Computed values

At the optB88-vdW on rev-vdW-DF2 geometries level, an ordered monolayer of the carboxylic acid C11H5F17O2 (R-COOH → RCOO* + ½ H2, R = 1H,1H,2H,2H-perfluorodecyl) on clean molybdenum (110) surface (2.86 molecules/nm², 1 per cell) (remark: not checked against measurements; a carboxylate has bent over, and binds through its carbon too) shows a reaction energy per molecule (from the uncoated surface and the gas, negative if favourable) of -3.40 eV. At the rev-vdW-DF2 level, an ordered monolayer of the thiol C2H6S (R-SH → RS* + H*, R = ethyl, H* on a surface anion) on clean monoclinic HfO₂(001) (3.79 molecules/nm², 1 per cell) (remark: not checked against measurements) shows a reaction energy per molecule (from the uncoated surface and the gas, negative if favourable) of -1.56 eV and a reaction energy per area (from the uncoated surface and the gas, negative if favourable) of -5.9 eV/nm².